Computed values

At the ωB97M-V//ωB97X-D3(BJ) level, Si(CH3)3(N(CH3)2) + SiCl(CH3)3 → SiCl(CH3)2(N(CH3)2) + Si(CH3)4 (gas phase, ligand exchange) shows a ratio of the Eckart tunneling-corrected to the uncorrected rate constant for the highest TS at 100 °C of 1, a ratio of the Eckart tunneling-corrected to the uncorrected rate constant for the highest TS at 200 °C of 1, a ratio of the Eckart tunneling-corrected to the uncorrected rate constant for the highest TS at 300 °C of 1 and a ratio of the Eckart tunneling-corrected to the uncorrected rate constant for the highest TS at 400 °C of 1.
At the ωB97M-V//ωB97X-D3(BJ) level, the gas-phase silylation WO2Cl2 + SiHCl3 → WO2(SiCl3)Cl + HCl shows a ratio of the Eckart tunneling-corrected to the uncorrected rate constant for the highest TS at 100 °C of 1.3, a ratio of the Eckart tunneling-corrected to the uncorrected rate constant for the highest TS at 200 °C of 1.2, a ratio of the Eckart tunneling-corrected to the uncorrected rate constant for the highest TS at 300 °C of 1.1 and a ratio of the Eckart tunneling-corrected to the uncorrected rate constant for the highest TS at 400 °C of 1.1.
At the ωB97M-V//ωB97X-D3(BJ) level, the gas-phase formation of SiH2(OH)2 and HCl from SiH2ClOH and H2O by protonolysis shows a ratio of the Eckart tunneling-corrected to the uncorrected rate constant for the highest TS at 100 °C of 1, a ratio of the Eckart tunneling-corrected to the uncorrected rate constant for the highest TS at 200 °C of 1, a ratio of the Eckart tunneling-corrected to the uncorrected rate constant for the highest TS at 300 °C of 1 and a ratio of the Eckart tunneling-corrected to the uncorrected rate constant for the highest TS at 400 °C of 1.
At the ωB97M-V//ωB97X-D3(BJ) level, the gas-phase ligand-exchange reaction SnCl4 + GeH4 → SnHCl3 + GeH3Cl shows a ratio of the Eckart tunneling-corrected to the uncorrected rate constant for the highest TS at 100 °C of 1.1, a ratio of the Eckart tunneling-corrected to the uncorrected rate constant for the highest TS at 200 °C of 1, a ratio of the Eckart tunneling-corrected to the uncorrected rate constant for the highest TS at 300 °C of 1 and a ratio of the Eckart tunneling-corrected to the uncorrected rate constant for the highest TS at 400 °C of 1.
According to ωB97M-V//ωB97X-D3(BJ), the gas-phase ligand-exchange reaction RuH3(O)F + SiH4 → RuH4(O) + SiH3F has a ratio of the Eckart tunneling-corrected to the uncorrected rate constant for the highest TS at 100 °C of 1, a ratio of the Eckart tunneling-corrected to the uncorrected rate constant for the highest TS at 200 °C of 1, a ratio of the Eckart tunneling-corrected to the uncorrected rate constant for the highest TS at 300 °C of 1 and a ratio of the Eckart tunneling-corrected to the uncorrected rate constant for the highest TS at 400 °C of 1.
According to ωB97M-V//ωB97X-D3(BJ), the gas-phase silylation Ir(acac)(CO)2 + Si2Cl6 → Ir(SiCl3)(CO)2 + SiCl3OC(CH3)(CHC(CH3)(O)) (acac: acetylacetonate) has a ratio of the Eckart tunneling-corrected to the uncorrected rate constant for the highest TS at 100 °C of 1, a ratio of the Eckart tunneling-corrected to the uncorrected rate constant for the highest TS at 200 °C of 1, a ratio of the Eckart tunneling-corrected to the uncorrected rate constant for the highest TS at 300 °C of 1 and a ratio of the Eckart tunneling-corrected to the uncorrected rate constant for the highest TS at 400 °C of 1.
According to ωB97M-V//ωB97X-D3(BJ), the gas-phase protolysis TaH3Cp2 + HCOOH → TaH3(HCOO)Cp + CpH has a ratio of the Eckart tunneling-corrected to the uncorrected rate constant for the highest TS at 100 °C of 2.2, a ratio of the Eckart tunneling-corrected to the uncorrected rate constant for the highest TS at 200 °C of 1.6, a ratio of the Eckart tunneling-corrected to the uncorrected rate constant for the highest TS at 300 °C of 1.4 and a ratio of the Eckart tunneling-corrected to the uncorrected rate constant for the highest TS at 400 °C of 1.3.
According to ωB97M-V//ωB97X-D3(BJ), the gas-phase abstraction Ru(EtCp)(dmpd) + F → Ru(cyclo[C(CHCH3)CHCHCHCH])(dmpd) + HF (dmpd: 2,4-dimethylpentadienyl) has a ratio of the Eckart tunneling-corrected to the uncorrected rate constant for the highest TS at 100 °C of 1, a ratio of the Eckart tunneling-corrected to the uncorrected rate constant for the highest TS at 200 °C of 1, a ratio of the Eckart tunneling-corrected to the uncorrected rate constant for the highest TS at 300 °C of 1 and a ratio of the Eckart tunneling-corrected to the uncorrected rate constant for the highest TS at 400 °C of 1.